Simulation summary

| Crystal | Symmetry | Case | Method | Remark | Isotropic ²⁷Al HFCC [MHz] | ²⁷Al dipolar hyperfine coupling b (A∥ = a_iso + 2b) [MHz] |
|---|---|---|---|---|---|---|
| wurtzite AlN | P63mc | Tc on Al's site, charge +1, spin 1/2, about Cs symmetry, nucleus: Al with 4 N at 1.87 to 1.92 Å, 2.97 Å from the atom with the most spin, mean of 2 alike | DD-PBE0 on HSE06 geometries | the isotropic part lacks core polarization | 6.78 | 0.89 |
| α-Al2O3 | R-3c, rhombohedral | La atom occupying an Al lattice site paired with a La atom occupying an Al lattice site, charge -1, spin 1/2, about C1 symmetry, nucleus: Al with 6 O at 1.81 to 1.99 Å, 3.86 Å from the atom with the most spin | HSE06 | the isotropic part lacks core polarization | 54.5 | 1.59 |